Simulation summary

## CaF2(111), reaction Ca* + 2 F* + 2 PMe3(g) → Ca vacancy + CaF2(PMe3)2(g) at a top Ca atom (originally bonded to 7 F), 1.52 nm² cell
HSE06-D3(BJ)//r²SCAN+rVV10 results
remark: not checked against measurements
net reaction energy per atom removed: 4.76 eV

## clean m-HfO₂(-111), C atom (bonded to O and 2 C, and to O of the surface) of intact adsorbed acetone, adsorbed at a surface density of 0.76 × 10¹⁴ per cm²
PBEsol ΔSCF on r²SCAN+rVV10 geometries results
remark: its lab check passed, but had no case like this; a bond of the surface opens
C 1s core ionization energy (relative to the vacuum level of the surface with no adsorbate, calibrated using one experimental peak): 292.73 eV

## Ge at the coincidence interface of Ru(0001) with β-Si₃N₄(0001), most stable site, solute coverage 1 atom per 1.58 nm², 25:3 coincidence cell, 30° rotation, Si₃N₄ strained 2.6% and 2.6%
DFT (r2SCAN) results
remark: an idealized interface, with no sites tried inside the Si3N4
smallest Ge-Ru spacing around the Ge solute: 2.57 Å
smallest Ge-N spacing around the Ge solute: 3.22 Å
Bader charge of the Ge solute: 0.22 e
Voronoi volume VV of solute Ge: 15.3 Å³

## the gas-phase dissociative ionization e⁻ + La(SMe)3 → La(SMe)2 + SMe⁺ (rearranged) + 2 e⁻
ωB97M-V//ωB97X-D3(BJ) results
remark: not checked against measurements
thermochemical threshold at 0 K: 11.76 eV

## a-InGaZnO (In:Ga:Zn = 1:4:1), Ga atom (bonded to 5 O; 3.32 Å from the defect) at interstitial H (charge -1; as a hydroxyl; nearest metals Ga at 2.4 Å, Zn at 2.5 Å, Ga at 2.8 Å, In at 2.8 Å and Zn at 3.0 Å)
LAK on r²SCAN geometries results
remark: such values missed their lab check; a learned potential made the glass; metals trap two of the electrons, and in HSE06 such forms are almost never as stable as charge +1
C_Q(⁷¹Ga): -12.3 MHz

## a-InGaZnO (In:Ga:Zn = 2:3:1), O atom (bonded to 1 Ga and 3 Zn; 3.75 Å from the defect) at an O vacancy (charge 0; the missing O was bonded to 3 In; nearest metals In at 1.8 Å, In at 2.0 Å, In at 2.5 Å, Zn at 3.4 Å and Ga at 3.5 Å)
HSE06 on r²SCAN geometries results
remark: such values missed their lab check; a learned potential made the glass
¹⁷O QCC (C_Q): -1.89 MHz

## polar orthorhombic (Pca21) Hf₀.₅Zr₀.₅O₂ with Ba on 3.12% of the cation sites and compensating vacancies on 1.56% of the O sites, biaxially strained (-3%) (001) film, single Zr₁₆Hf₁₅BaO₆₃ SQS, coherent polarization reversal by exchange of the polar and nonpolar spacer layers
r²SCAN+rVV10 results
mean displacement of the anion sublattice relative to the cation sublattice: 0.585 Å
mean effective charge of an anion over its switching displacement: -2.06 e

## wurtzite GaN (P63mc), interstitial Au, charge +1
DFT (r2SCAN) results
remark: such values missed their lab check, which had only other elements
Ga 2p XPS binding energy shift from the pristine host (initial-state approximation, one atom 1.2 Å away from the defect center): 1.52 eV
Ga 2p XPS binding energy shift from the pristine host (initial-state approximation, one atom 3.1 Å away from the defect center): 0.49 eV
mean initial-state Ga 2p binding energy shift of 2 atoms at 3.2 Å from the defect centre, relative to the pristine crystal: 0.39 eV
Ga 2p XPS binding energy shift from the pristine host (initial-state approximation, one atom 3.3 Å away from the defect center): 0.39 eV
mean initial-state Ga 2p binding energy shift of 2 atoms at 3.4 Å from the defect centre, relative to the pristine crystal: 0.80 eV
Ga 2p XPS binding energy shift from the pristine host (initial-state approximation, one atom 3.6 Å away from the defect center): 0.64 eV

## bare NiO(100), etch step CH2F2(g) → CH2F (on 1 Ni and 1 O) + F (on 1 Ni) (CH2F2 breaking its C-F bond), 1.38 nm² cell
transition-state theory on RPBE//r²SCAN+rVV10 results
remark: not checked against measurements; a lower path may exist; no Hubbard U
log10 r (r in s⁻¹ per free site) from the gas phase at 1 Torr, 25 °C: -38.8
log10 r (r in s⁻¹ per free site) from the gas phase at 1 Torr, 250 °C: -21.3
log10 r (r in s⁻¹ per free site) from the gas phase at 1 Torr, 600 °C: -11.7

## clean β-Si₃N₄(0001) slab, C atom (in C10H29N5Ta; bonded to 3 H and N; C-N 1.51 Å; one of 2 alike) of reacted Ta(NMe2)5 (split into C8H23N4Ta (on N and Si), H (on N) and C2H6N (on Si)), adsorbed at a surface density of 0.67 × 10¹⁴ per cm²
PBEsol ΔSCF on r²SCAN+rVV10 geometries results
remark: not checked against measurements; the surface is metastable, as it has a lower form; other products may be lower
C 1s binding energy shift with respect to C bonded to 3 H and N in gaseous pentakis(dimethylamido)tantalum: -0.30 eV

## Mo(110)-(2×1)-O, 0.5 ML O in threefold hollow sites, recoil ejection of Mo from the surface, kick along the outward normal to Mo, 10 Mo-Mo and 2 Mo-O bonds to the surface, 1.12 Å below the highest atom, 1.12 nm² cell at 0 K
PBEsol on r²SCAN geometries results
remark: the same calculation in r2SCAN missed its lab check on differences between elements' cohesive energies
energy required to fully detach neutral Mo without re-optimisation of any atomic positions: 10.65 eV

## reactant complex of the gas-phase ligand exchange Cu(P(CH3)3)(acac) + SiH2Cl2 → Cu(P(CH3)3)Cl + SiH2ClOC(CH3)(CHC(CH3)(O)), singlet; acac: acetylacetonate
ωB97X-D3(BJ) results
Si–O separation for the bond created by the reaction: 2.00 Å
MBO(Si–O) for the bond formed during the reaction: 0.46

## Si(100)-2×1 with each dimer capped by one NH₂ and one H and all NH₂ aligned along one side of the row, etch step (*Si)2(*SiH)Si(NH2) + H2O(g) + H2O(g) → (*Si)2Si(NH2)(OH) + *SiH2 + H2O(g) (H2O breaking the Si-Si dimer bond, with a second H2O as the proton's relay), 1.18 nm² surface cell
transition-state theory on RPBE//r²SCAN+rVV10 results
remark: r2SCAN+rVV10 missed its lab check on barriers; the saddle may be that of another motion
log10 of the rate constant in s⁻¹ for reaction from the adsorbed state at 25 °C: -20.8
log10 of the rate constant in s⁻¹ for reaction from the adsorbed state at 250 °C: -7.0

## reaction Al(N(CH3)2)2(dmap)* → Al(N(CH3)2)(dmap)* + N(CH3)2* on Al/Cu-terminated η2-CuAl(001) (axes b < c < a), dmap: 1-dimethylamino-2-propoxide
optB88-vdW//rev-vdW-DF2 results
remark: the same calculation in rev-vdW-DF2 missed its lab check
barrier height from the adsorbed reactant to the transition state: 1.22 eV
TS energy vs. gas-phase reactant: -2.22 eV

## BH* → B* + H* on Rh(100)
rev-vdW-DF2 results
remark: not checked against measurements
energy change of the surface reaction, each species adsorbed on its own: -0.35 eV

## reaction Hf(NH3)CpCl* → Hf(NH2)CpCl* + H* on Hf/N-terminated HfN(100)
harmonic transition-state theory on RPBE//rev-vdW-DF2 results
remark: the barrier may be too low, as DFT didn't follow the whole path
log10(kf/s⁻¹) at 200 °C: 7.4
log10(kf/s⁻¹) at 300 °C: 8.4
log10(kf/s⁻¹) at 400 °C: 9.1
log10 of the backward rate constant in site⁻¹ s⁻¹ at 300 °C and unit coverages: -8.3

## inward diffusion of O on N-terminated ε-TaN (10-11), 9.5 at./nm² of adsorbed O (8 per simulation cell), weakest-bound atom migrating from the shallower (≤ 2.15 Å) to the deeper (2.15–4.3 Å) subsurface region, most stable site in each, others as surface spectators
BEEF-vdW + harmonic transition-state theory on rescaled rev-vdW-DF2 geometries and vibrations results
remark: not checked against measurements; the layer reconstructs the surface, and other reconstructions may be lower; a whole plane shifted sideways, so it may depend on the slab's size; the saddle leads to a state with a displaced host atom
decimal logarithm of the rate constant k in reciprocal seconds at 200 °C: -10.9
decimal logarithm of the rate constant k in reciprocal seconds at 300 °C: -6.8
decimal logarithm of the rate constant k in reciprocal seconds at 400 °C: -3.9

## a-InGaZnO₄ with interstitial Cl, charge -1, as a chloride ion, with Cl bonded to Zn at 2.42 Å, Zn at 2.45 Å
DFT (r2SCAN) results
remark: a learned potential made the glass
highest defect-mode frequency in the harmonic, fixed-host approximation: 261 cm-1
q_Bader of that Cl: -0.69 e

## gas-phase dissociative ionization e⁻ + HfEt(NMe2) → HfEt + NMe2⁺ (rearranged) + 2 e⁻
PBE0-D3(BJ)//ωB97X-D3(BJ) results
remark: not checked against measurements; the spin-orbit correction may lower a closed shell slightly too much
thermochemical threshold at 0 K: 9.79 eV

## Ru(CH₂CHCH₂)₂(cod)(g) + SiH₂Cl₂(g) → Ru(CH₂CHCH₂)(cod)Cl(g) + SiH₂ClCH₂CHCH₂(g), cod: 1,5-cyclooctadiene
r²SCAN-D4//ωB97X-D3(BJ) results
remark: not checked against measurements; part of the path wasn't followed, so the barrier may be higher
singlet TS enthalpy relative to isolated reactants (T = 298 K): 129.5 kJ/mol

## F-covered α-quartz SiO₂(0001) (9.7 F nm⁻²) with 5.6 HF nm⁻² adsorbed, 1.44 nm² surface cell
r²SCAN+rVV10 results
remark: a rebuilt layer, which a real surface needn't reach
avg. Bader partial charge prior to modification, surface Si binding 1 added F: 3.37 e
mean Bader charge of surface Si bonded to 1 added F, after modification: 3.38 e
mean d(Si–O) of intact back bonds, pre-modification, surface Si receiving 1 added F: 1.610 Å
mean Si–O back-bond length after modification, intact back bonds of surface Si bonded to 1 added F: 1.603 Å

## aqueous cleavage of the Si-O bond of Si(OH)3-OH by water (helped by NH4⁺), with 3 extra explicit water molecules and 1 M etchant, via an associative route
DLPNO-CCSD(T)/CBS//B3LYP-D4 plus ωB97M-V/SMD solvation results
remark: this method missed its lab check
Gibbs free energy of association of the separated reactants into the reactant complex at 25 °C: 20.4 kJ/mol
free energy of the adduct intermediate relative to the isolated reactants at 25 °C: 99.3 kJ/mol
ΔGPC relative to isolated reactants (T = 25 °C): 23.1 kJ/mol

## an isolated pair of neutral Os and Ir atoms, lowest electronic state found, head-on collision, by centre-of-mass energy
scalar-relativistic LDA results
remark: not checked against measurements; lacks spin-orbit coupling, which matters here
minimum internuclear distance at a collision energy of 1 eV: 1.682 Å
minimum internuclear distance at a collision energy of 3 eV: 1.646 Å
minimum internuclear distance at a collision energy of 10 eV: 1.555 Å
minimum internuclear distance at a collision energy of 30 eV: 1.415 Å
minimum internuclear distance at a collision energy of 100 eV: 1.209 Å

## H elimination from cyclo[C(CH₃)CH₂CH₂CH₂CH₂]* to cyclo[C(CH₃)CH₂CH₂CH₂CH]* + H* on HfSi(210) with Si termination (axes b < c < a)
rev-vdW-DF2 results
TS C···H distance (bond cleavage): 1.57 Å
magnitude of the TS imaginary frequency with the slab atoms held fixed: 819 cm-1
net atomic Bader charges summed over the adsorbate in the transition state: -0.54 e
ZPE correction to the forward barrier: -0.14 eV